{"compound": "ilmenite-type ZnGeO3", "space_group": "R-3", "method": "derived from AFQMC on cohesion (with the RPA's size correction)", "correlation contribution to the cohesive energy [eV per atom]": 1.94}